DFT results

Sr2MgZn (space group Fm-3m), (110) surface, 8.4 Å film by DFT-r2SCAN -> workfunction 2.89 eV
Lu2PbCl2 (space group R-3m, rhombohedral), nanosheet, 1 ML by rVV10 -> workfunction 3.49 eV